DFT results

At the HSE06, on the structure from r²SCAN+U, of the electrons alone, at long wavelengths level, triclinic TiMnSiO$_5$ (P-1) shows a refractive index of 1.993 and a birefringence of 0.131.
According to GGA-PBEsol, the (221) surface of cubic AlTiOs$_2$ (Fm-3m) has a surface energy of 3.2 J/m2.
At the r²SCAN level, monoclinic Pb$_2$Tl$_2$O$_3$ (P2$_1$/c) shows a volume of 22 Å³/atom.
At the r²SCAN level, tetragonal TiMgCu$_2$S$_4$ (P-42m) shows a volume of 22 Å³/atom.
According to r²SCAN, cubic Nb$_2$O$_3$F$_3$ (I2$_1$3) has a volume of 16 Å³/atom.
According to r²SCAN, MgHfAgB3 (R-3m) has a bulk modulus of 143 GPa.
According to r²SCAN, Y2PtIn8 (P4/mmm) has a volume of 24 Å³/atom.
At the r²SCAN level, trigonal SnCa$_4$Te$_5$ (P-3m1) shows a net moment of 0.0 μB/atom.
At the TASK level, BaMgZnS3 (Pmn21) shows a theoretical band gap of 3.9 eV.
At the r²SCAN level, rhombohedral Ga$_9$Cu$_{37}$Si$_6$ (R3m) shows a volume of 12 Å³/atom.
At the r²SCAN level, trigonal Hf$_7$Ge$_2$N$_{10}$ (P-3m1) shows a least plasma energy over polarisations of 0.46 eV, a ratio of the second-greatest to the greatest of the three principal plasma energies of 1, a share of sunlight that a flat surface absorbs of 20 %, a transmittance of daylight through a film 10 nm thick of 80 %, a plasmonic quality −ε1/ε2 at 800 nm of 14.16 and a reflectance at 800 nm of 97 %.
According to HSE, orthorhombic AgKSe (Cmcm) has a theoretical band gap of 2.6 eV.
According to r²SCAN, tetragonal Ni$_4$YLaAs$_4$ (P4/mmm) has a shear modulus of 49 GPa and a Young's modulus of 127 GPa.
According to HSE, monoclinic PtZn$_2$O$_4$ (P2/c) has a theoretical least direct gap of 3.02 eV and a theoretical band gap with spin-orbit coupling of 3.03 eV.
At the r²SCAN level, the (001) surface of tetragonal Nd$_2$SbO (P4/nmm) shows a surface energy of 0.7 J/m2.
According to r²SCAN, Sr2CaOs9Pt3Sb36 (P-3) (temperature: 300) has a share of the heat-carrying phonons' scattering that is by four-phonon collisions in r2SCAN at 300 K of 22 % and a free path beyond which half of the heat is carried at 300 K by the Boltzmann equation in r2SCAN of 6.6 nm.